First-principles data

| Crystal | Symmetry | Theory | Net moment [μB per atom] |
|---|---|---|---|
| rutile VO2 | P42/mnm | GGA-PBEsol | 0.3 |
| UOTe | P4/nmm | AM05+U | 0.7 |